CsCdAs₃O₆ (#146) was studied in MACE-MPA-0 (machine-learned potential), where its lowest q = 0 optical phonon frequency ν_opt (minus sign if imaginary) equals 54.09 cm^-1.
Within PET-MAD-S 1.6+D3(BJ) (machine-learned potential), C₁₂H₄I₄O₂S₄ (#2) (at p = 3 GPa) is found to have a lowest q = 0 optical phonon frequency ν_opt (minus sign if imaginary) of 49.70 cm^-1.
Within DFT-PBEsol, Cs₄Ag₂PBi (#38) is found to have a lowest q = 0 optical phonon frequency ν_opt (minus sign if imaginary) of 33.56 cm^-1, an optical absorption threshold at 10 per micron of 1.691 eV, a reflectivity R(λ = 589 nm) of 38.73 %, a refractive index at a wavelength of 589 nm of 3.793, a 589 nm extinction coefficient of 1.338 and a refractive index at a wavelength of 193 nm of 1.032.
Hf₂NiSi₂ (#12) was studied in DFT-PBEsol, where its lowest q = 0 optical phonon frequency ν_opt (minus sign if imaginary) equals 90.58 cm^-1.
Within PET-OMAD-S+D3(BJ) (machine-learned potential), ordered Hg₀.₂₅Zn₀.₇₅Te (#121) is found to have a lowest q = 0 optical phonon frequency ν_opt (minus sign if imaginary) of 31.64 cm^-1.
Within r²SCAN+D3(BJ), C4H21NO6 (P21/m) (at 2 GPa) is found to have a lowest q = 0 optical phonon frequency ν_opt (minus sign if imaginary) of 38.89 cm^-1.
CoNiAl₂ (#123) was studied in SevenNet-0 (machine-learned potential), where its lowest q = 0 optical phonon frequency ν_opt (minus sign if imaginary) equals 145.9 cm^-1.
HfTa₃Zr₄ (#65) was studied in MACE-MPA-0 (machine-learned potential), where its lowest q = 0 optical phonon frequency ν_opt (minus sign if imaginary) equals -39.65 cm^-1.
Within PET-OMat-S (machine-learned potential), Zn2Fe3Ge (R-3m) is found to have a lowest q = 0 optical phonon frequency ν_opt (minus sign if imaginary) of 57.90 cm^-1.
Within PET-OMat-S (machine-learned potential), VTa2Se4 (C2/m) is found to have a lowest q = 0 optical phonon frequency ν_opt (minus sign if imaginary) of 82.02 cm^-1.
Within DFT-PBEsol, Zr₂V₂C₃N (#166) is found to have a lowest q = 0 optical phonon frequency ν_opt (minus sign if imaginary) of 129.8 cm^-1.
Sc2CoAs (Amm2) was studied in MACE-MPA-0 (machine-learned potential), where its lowest q = 0 optical phonon frequency ν_opt (minus sign if imaginary) equals 109.2 cm^-1.